We ran r2SCAN on CaNiN in P42/mmc and found that its ratio of the highest to the lowest resistivity by direction in r2SCAN is 41.77.